Na2CaSiS4 [P2_12_12, no. 18] by HSE → volume 21.9 Å³/atom
scandium carbodiimide [R-3c, no. 167] by HSE → net magnetic moment 0.00 μB/atom
CsAu2Zn [R-3m], (10-17) surface by r²SCAN → work function 2.34 eV
Zn2InPS2 [Cmc2_1, no. 36] by r²SCAN+rVV10 → density 4.41 g/cm³, energy above competing phases 45 meV/atom, cohesive energy 3.34 eV/atom
La2AlI3 [P-3m1, no. 164] by r²SCAN (remark: the magnetic order is undecided) → largest atomic moment 0.37 μB, magnetisation 0.06 T, size of the spin polarisation at Fermi level 11 %, lead of parallel spins over the best other order 1 meV per magnetic atom
LuZrCo4 [F-43m, no. 216] by r²SCAN → bulk modulus 143 GPa
KAgV2Te2O12 [Cm, no. 8] by r²SCAN+U → net magnetic moment 0.00 μB/atom
AgCu3O2 [I4132], temperature: 600, bands: hse06, carriers: electrons, doping: 19 by phonons at Γ and the response to a field (r²SCAN+U) → static permittivity, as AMSET was given it 7.6, polar phonon's effective energy 31 meV